Calculated properties

DFT-r2SCAN predicts that an O vacancy near the Al2O3/In-terminated InP(001) interface (2.5 Å into the amorphous Al2O3 from interface 1, the upper cation-terminated (001) face of InP against Al2O3, total charge +1, reaction: H in the O vacancy → the vacancy + H on a nearby anion) (remark: one path at one site in one model; only H's modes are counted; not checked against measurements) has a ZPE correction to the forward barrier (H) of -0.095 eV, a ZPE(TS) − ZPE(initial state), D isotope of -0.067 eV, a ΔZPE of the reverse barrier with hydrogen of -0.150 eV, a zero-point energy correction to the reverse barrier for deuterium of -0.106 eV, a ZPE correction to ΔE_rxn with ordinary hydrogen (protium) of 0.054 eV and a zero-point energy contribution to ΔE of reaction, with deuterium of 0.038 eV.

r2SCAN+rVV10 predicts that V_O near the a-Al2O3/1L-MoS2 interface (2.6 Å into the amorphous Al2O3 from interface 2, total charge +1, reaction: H in the O vacancy → the vacancy + H on a nearby anion) (remark: one path at one site in one model; only H's modes are counted; not checked against measurements) has a ZPE correction to the forward barrier (H) of -0.082 eV, a ZPE(TS) − ZPE(initial state), D isotope of -0.058 eV, a ΔZPE of the reverse barrier with hydrogen of -0.156 eV, a zero-point energy correction to the reverse barrier for deuterium of -0.110 eV, a ZPE correction to ΔE_rxn with ordinary hydrogen (protium) of 0.074 eV and a zero-point energy contribution to ΔE of reaction, with deuterium of 0.053 eV.

DFT-r2SCAN predicts that a pristine Si-O bond near the interface of a HfO2/SiO2 stack on the Si(110) substrate (1.0 Å into the amorphous SiO2 from interface 1, the upper (110) face of Si against SiO2, total charge 0, reaction: among the atoms of Si-O + H2, a step that breaks H-H and forms O-H and Si-H) (remark: one path at one site in one model; a more direct path may be much lower; may include a change elsewhere in the stack; the reactants have a lower arrangement; only H's modes are counted, with one too many at the saddle; not checked against measurements) has a ZPE correction to the forward barrier (H) of 0.083 eV, a ZPE(TS) − ZPE(initial state), D isotope of 0.059 eV, a ΔZPE of the reverse barrier with hydrogen of -0.045 eV, a zero-point energy correction to the reverse barrier for deuterium of -0.032 eV, a ZPE correction to ΔE_rxn with ordinary hydrogen (protium) of 0.127 eV and a zero-point energy contribution to ΔE of reaction, with deuterium of 0.090 eV.

DFT-r2SCAN predicts that near-interface trivalent germanium (two Ge back bonds, one O back bond), HfO2 on Ge(001) (0.4 Å into the Ge from interface 2, the lower (001) face of Ge against HfO2, total charge 0, reaction: among the atoms of Ge• + HF, a step that breaks Ge-O, O-Hf, O-Hf, O-Hf, Hf-O, Hf-O, Hf-O, O-Hf, O-Hf, O-Hf, O-H and Hf-F and forms Ge-F and Ge-H) (remark: one path at one site in one model; a more direct path may be much lower; the start was held apart, and is no minimum; may include a change elsewhere in the stack; more than one step, with one saddle converged; the path dips below its start; only H's modes are counted; not checked against measurements) has a ZPE correction to the forward barrier (H) of -0.175 eV, a ZPE(TS) − ZPE(initial state), D isotope of -0.124 eV, a ΔZPE of the reverse barrier with hydrogen of -0.075 eV, a zero-point energy correction to the reverse barrier for deuterium of -0.053 eV, a ZPE correction to ΔE_rxn with ordinary hydrogen (protium) of -0.100 eV and a zero-point energy contribution to ΔE of reaction, with deuterium of -0.070 eV.

DFT-r2SCAN predicts that a Si dangling bond (backed by three C) near the interface of nitrided SiO2 on the polar faces of 4H-SiC (0.7 Å into the 4H-SiC from interface 1, the Si face, (0001), of 4H-SiC against nitrided SiO2, total charge 0, reaction: Si-F + H2O → Si-OH + HF) (remark: one path at one site in one model; an end point may not be fully relaxed; the path dips below its start; only H's modes are counted, with one too many at the saddle; not checked against measurements) has a ZPE correction to the forward barrier (H) of -0.079 eV, a ZPE(TS) − ZPE(initial state), D isotope of -0.056 eV, a ΔZPE of the reverse barrier with hydrogen of -0.047 eV, a zero-point energy correction to the reverse barrier for deuterium of -0.033 eV, a ZPE correction to ΔE_rxn with ordinary hydrogen (protium) of -0.032 eV and a zero-point energy contribution to ΔE of reaction, with deuterium of -0.023 eV.

DFT-r2SCAN predicts that vacant O site near the junction of GeO2 with the (001) surface of Ge (1.9 Å into the amorphous GeO2 from interface 1, total charge 0, reaction: Ge-Ge + HF → Ge-F + H-Ge) (remark: one path at one site in one model; an end point may not be fully relaxed; the products have a lower arrangement; only H's modes are counted; not checked against measurements) has a ZPE correction to the forward barrier (H) of -0.163 eV, a ZPE(TS) − ZPE(initial state), D isotope of -0.115 eV, a ΔZPE of the reverse barrier with hydrogen of -0.102 eV, a zero-point energy correction to the reverse barrier for deuterium of -0.072 eV, a ZPE correction to ΔE_rxn with ordinary hydrogen (protium) of -0.061 eV and a zero-point energy contribution to ΔE of reaction, with deuterium of -0.043 eV.

DFT-r2SCAN gives an N dangling bond (backed by two Ga and one Al) near the interface of SiO2 on the polar faces of Al0.25Ga0.75N (0.8 Å into the Al0.25Ga0.75N from interface 2, the N face, (000-1), of Al0.25Ga0.75N against SiO2, total charge 0, reaction: N-H + H′2 → N-H′ + HH′) (remark: one path at one site in one model; only H's modes are counted; not checked against measurements) a ZPE correction to the forward barrier (H) of 0.014 eV, a ZPE(TS) − ZPE(initial state), D isotope of 0.010 eV, a ΔZPE of the reverse barrier with hydrogen of 0.015 eV, a zero-point energy correction to the reverse barrier for deuterium of 0.011 eV, a ZPE correction to ΔE_rxn with ordinary hydrogen (protium) of -0.002 eV and a zero-point energy contribution to ΔE of reaction, with deuterium of -0.001 eV.

DFT-r2SCAN gives an As dangling-bond centre with one As, one Ga and one In neighbour near the interface of Al2O3 and As-terminated In0.5Ga0.5As(001) (1.4 Å into the In0.5Ga0.5As from interface 2, the lower As-terminated (001) face of In0.5Ga0.5As against Al2O3, total charge 0, reaction: As-F + H2O → As-OH + HF) (remark: one path at one site in one model; the end was held apart, and is no minimum; the top is that of another move than the named bonds'; more than one step, with one saddle converged; the path dips below its end; the end differs between HSE06 and r2SCAN; only H's modes are counted, with one too many at the saddle; not checked against measurements) a ZPE correction to the forward barrier (H) of -0.009 eV, a ZPE(TS) − ZPE(initial state), D isotope of -0.007 eV, a ΔZPE of the reverse barrier with hydrogen of 0.046 eV, a zero-point energy correction to the reverse barrier for deuterium of 0.033 eV, a ZPE correction to ΔE_rxn with ordinary hydrogen (protium) of -0.056 eV and a zero-point energy contribution to ΔE of reaction, with deuterium of -0.039 eV.